DFT results

Compound; Space group; Case; Method; Remark; me* [m_e]; experimental value
ordered In0.875Ga0.125Se0.5S0.5; P3m1, trigonal; +0.75% uniaxial strain parallel to [0001]; rev-vdW-DF2; -; 0.11; -
Na2SiMoN4; I-4, tetragonal; -; AM05; -; 1.64; -
CuMn2InTe4 (copper manganese indium telluride); I-42m, tetragonal; -; HSE06; -; 0.22; -
Ca2TeF2; P-3m1; -1% biaxial strain in the (11-20) plane; r²SCAN; -; 0.56; -
naphthalene (C10H8); -; under 1.5 GPa pressure; HSE06+D3; -; 2.88; -
intermetallic OsIn3; P42/mnm, tetragonal; -; HSE06; -; 0.53; -
ordered Ga0.75Al0.25P0.25Sb0.75; Pmm2, orthorhombic; -; HSE06; -; 0.15; -
ordered In0.25Sc0.75N; R3m, rhombohedral; +3.6% equibiaxial strain in (0001); r²SCAN; -; 0.30; -
NiZnC6N6; Fm-3m, cubic; -; r²SCAN; -; 3.16; -
Rb2LiAuH6 (rubidium lithium gold hydride); I4/mmm, tetragonal; -1% uniaxial strain parallel to [100]; TASK; doubtful; 1.29; -
Ta2MoO8 (tantalum molybdenum oxide); Cmm2, orthorhombic; -; PBEsol; -; 0.64; -
CB4Cl6O; R3m, rhombohedral; under 1 GPa pressure; rVV10; doubtful; 1.88; -
Sn2BiNbO6 (tin bismuth niobium oxide); R3, rhombohedral; -; mBJ; -; 2.35; -
BaPtO3; P63/mmc; on the lattice of BaNiO3; r²SCAN; doubtful; 1.10; -
In4Ga3AlP8; P-4m2; -; r²SCAN; -; 0.13; -
KNiO6I; P312, trigonal; +2.4% strain along the [0001] axis, no transverse cell relaxation; PBEsol; doubtful; 3.74; -
InGaAlAs3; P3m1; -; SCAN; -; 0.04; -
Ba2AlGeP; P21/m; -; rSCAN; -; 0.44; -
C4H4O2; P21; at 1.5 GPa; r2SCAN+D3(BJ); -; 1.63; -
moganite (SiO2); -; +0.8% equibiaxial strain in (010); r²SCAN; -; 0.50; SiO2 (amorphous): electron mass 0.5 m_e (film, tunnelling effective mass, thermally grown thin oxide, Fowler-Nordheim tunnelling)
ordered Ca2Sn0.5Ge0.5Te3; C2/m, monoclinic; -; LDA; doubtful; 0.11; -
Rb2Cu2STe; Amm2; -; vdW-DF2; -; 0.36; -
C2H9N4O4As; Cc, monoclinic; lattice fixed to that of C2H9N4O4P; r2SCAN+rVV10; doubtful; 3.44; -
C6H12N2PdS4; P-1, triclinic; under 4.5 GPa pressure; r2SCAN+D3(BJ); doubtful; 2.44; -
PbHgS2 (lead mercury sulfide); P3m1, trigonal; under 2 GPa pressure; LDA; -; 0.30; -
MgHg2Zn2S5; C2221; -; SOGGA; -; 0.12; -
Mg2PtO4 (magnesium platinum oxide); Cmmm, orthorhombic; -; r²SCAN; doubtful; 0.74; -
B5H9; I4mm, tetragonal; -; r2SCAN+D3(BJ); -; 1.05; -
TlGaF6; R-3; +1.5% biaxial strain in the (0001) plane; TASK; -; 0.67; -
KScS2 (potassium scandium sulfide); C2, monoclinic; -; r²SCAN; doubtful; 2.80; -
Hf2Sn3S4Se6; P3m1, trigonal; +0.75% equibiaxial strain in (0001); r2SCAN+D3(BJ); -; 0.56; -
SrAsH; R3m; -0.75% biaxial strain in the (0001) plane; r²SCAN; -; 0.37; -